DFT results

harmonic transition-state theory on rev-vdW-DF2 gives the reaction cyclo[CH2CH2CHCHCH]* → CpH* + H* on Ni-terminated δ-Ni2Si(100) (axes b < a < c) (remark: this method missed its lab check on barriers) a log10 of the forward rate constant in s⁻¹ at 200 °C of 12.0, a log10 of the forward rate constant in s⁻¹ at 300 °C of 12.1, a log10 of the forward rate constant in s⁻¹ at 400 °C of 12.2 and a log10 of the site-normalized backward rate constant in s⁻¹ at unit coverages, 300 °C of 8.6.

DFT (r2SCAN) gives an O atom (bonded to 1 In, 1 Ga and 2 Zn at 1.88 to 2.25 Å) in In-Ga-Zn oxide (amorphous, 2:1:1 metal atomic ratio) (pristine structure from quench run 3) (remark: such values missed their lab check; a learned potential made the glass; the sign means little, as η is near 1) a C_Q (e²qQ/h) of ¹⁷O of -2.48 MHz and an EFG asymmetry parameter η of 0.92.

PBEsol on rescaled r2SCAN geometries predicts that the Ru–Ru solute pair (both atoms on Cu lattice sites) in copper [Fm3̄m] (supercell of 108 sites, pair distance 2.42 Å, ideal sites 2.53 Å apart, 4 shared host neighbours) (remark: the same calculation in r2SCAN missed its lab check on indium's pairs in Cu and Ag; the interaction reaches far, so further shells and periodic images may matter) has a binding energy (positive for attraction) of 0.318 eV.

RPBE ΔSCF on r2SCAN+rVV10 geometries gives a surface Ru atom (bonded to H and 9 Ru, and to Si of the adsorbate; 0.1 Å above the adsorbate-free surface's top heavy atom) beside reacted SiH2 (split into SiH (on Ru) and H (on Ru)) on bare Ru(0001) slab (coverage = 0.99/nm2) (remark: its lab check passed, but had no case like this; other products may be lower) a Ru 3d5/2 BE (vs. EF, one-point calibration to experiment) of 279.66 eV and a Ru 3d5/2 binding energy shift relative to the substrate peak of -0.33 eV.

r2SCAN+rVV10 gives the reaction SiH3(g) + Cl* → SiH3Cl(g) (abstraction by a radical) at a surface Si atom on Cl-terminated Si(110) (cell cross-section 1.25 nm² parallel to the surface) (remark: this method missed its lab check on barriers; a barrierless path may exist; includes the strain of a crowded layer) an activation barrier relative to the adsorbed state of 0.07 eV, a TS energy vs. separated reactants of -0.09 eV, an activation energy of the reverse reaction starting from the adsorbed products of 1.24 eV and an overall reaction barrier, maximum energy rise from any state to a subsequent state, including product desorption of 0.30 eV.

ωB97X-D3(BJ) gives gaseous SiMeI⁺ (doublet, cation of: iodo(methyl)silicon) a Si Hirshfeld charge of 0.58 e, a charge on the methyl ligand from Hirshfeld population analysis of 0.15 e, an I Hirshfeld charge of 0.28 e, a Hirshfeld atomic spin population of silicon of 0.64, an integrated Hirshfeld spin density on the methyl group of 0.16 and a Hirshfeld atomic spin population of iodine of 0.20.

DFT (r2SCAN) gives a Ga atom (neighbours O at 1.83, 1.84, 1.86 and 1.88 Å; nearest metal Zn at 2.93 Å; 4.13 Å from the defect) at an O vacancy (charge +1; the missing O was bonded to 2 Ga and 1 Zn; nearest metals Ga at 1.6 Å, Zn at 2.0 Å, Ga at 2.5 Å, Ga at 2.8 Å and Ga at 3.2 Å) in amorphous Ga-Zn oxide (Ga:Zn = 5:1) (remark: not checked against measurements; a learned potential made the glass; this method's Ga and In couplings were 30 to 70% too small in two measured radicals; the isotropic part lacks core polarization; this form is never the stable one in HSE06) a Fermi contact term of the ⁶⁹Ga nucleus of 65.5 MHz, a principal hyperfine parameter Aii(⁶⁹Ga), smallest by absolute value of 63.0 MHz, an intermediate-magnitude principal value of the ⁶⁹Ga hyperfine tensor of 63.7 MHz and a largest-magnitude principal component of the gallium-69 hyperfine interaction of 69.9 MHz.

PBE0-D3(BJ)//ωB97X-D3(BJ) gives gaseous SeMe(iPr) (name: isopropyl(methyl)selenium) (remark: not checked against measurements) an adiabatic ionisation potential (AIP) of 7.92 eV.